Relaxed structures from a DFT study of the reaction H2* → 2 H* on Ir(211) precovered with 9.1 O per nm²

They can include metastable forms and reference structures, such as a clean host or a free molecule. Learned potentials proposed many of the starting structures, and made any amorphous part.

A slab (Ir72O10), relaxed in rev-vdW-DF2 with the first 36 atoms held:
82
Lattice="10.5678 0 0 -2.1136 10.3543 0 0 0 22.5" pbc="T T F"
Ir 9.511 0.863 6
Ir 7.397 2.589 6
Ir 5.284 4.314 6
Ir 3.17 6.04 6
Ir 1.057 7.766 6
Ir -1.057 9.492 6
Ir 3.523 0 6.788
Ir 1.409 1.726 6.788
Ir -0.705 3.451 6.788
Ir 7.75 5.177 6.788
Ir 5.636 6.903 6.788
Ir 3.523 8.629 6.788
Ir 5.988 0.863 7.575
Ir 3.875 2.589 7.575
Ir 1.761 4.314 7.575
Ir -0.352 6.04 7.575
Ir 8.102 7.766 7.575
Ir 5.988 9.492 7.575
Ir 0 0 8.363
Ir 8.454 1.726 8.363
Ir 6.341 3.451 8.363
Ir 4.227 5.177 8.363
Ir 2.114 6.903 8.363
Ir 0 8.629 8.363
Ir 2.466 0.863 9.151
Ir 0.352 2.589 9.151
Ir 8.806 4.314 9.151
Ir 6.693 6.04 9.151
Ir 4.579 7.766 9.151
Ir 2.466 9.492 9.151
Ir 7.045 0 9.938
Ir 4.932 1.726 9.938
Ir 2.818 3.451 9.938
Ir 0.705 5.177 9.938
Ir -1.409 6.903 9.938
Ir 7.045 8.629 9.938
Ir 9.506 0.85 10.689
Ir 7.383 2.589 10.704
Ir 5.273 4.299 10.726
Ir 3.145 6.025 10.724
Ir 1.048 7.753 10.696
Ir -1.059 9.465 10.719
Ir 7.75 5.187 11.437
Ir 5.634 6.894 11.449
Ir 1.408 1.696 11.484
Ir 9.846 3.425 11.477
Ir 3.495 8.625 11.52
Ir 1.394 10.342 11.477
Ir 5.999 0.884 12.294
Ir 3.883 2.606 12.277
Ir 1.769 4.318 12.294
Ir -0.368 6.009 12.294
Ir 8.101 7.75 12.301
Ir 5.987 9.498 12.283
Ir 0.015 0.006 13.086
Ir 8.485 1.699 13.061
Ir 2.104 6.831 13.111
Ir -0.078 8.623 13.138
Ir 6.322 3.404 13.163
Ir 4.192 5.177 13.154
Ir 0.345 2.562 13.764
Ir 8.799 4.284 13.767
Ir 4.624 7.801 13.793
Ir 2.394 0.861 13.856
Ir 6.684 6.03 13.878
Ir 2.58 9.58 13.933
O 1.369 8.083 14.505
Ir 4.894 1.795 14.654
Ir 2.745 3.474 14.664
Ir 0.634 5.086 14.673
Ir 9.108 6.911 14.675
Ir 7.148 8.706 14.668
Ir 5.053 10.349 14.65
O 7.101 4.25 14.867
O 4.866 6.112 14.875
O 3.608 0.264 15.344
O 6.357 1.25 15.841
O 4.16 3.062 15.905
O 1.839 4.477 16.046
O -0.274 6.153 15.996
O 8.284 7.985 16.05
O 6.286 9.821 16.009
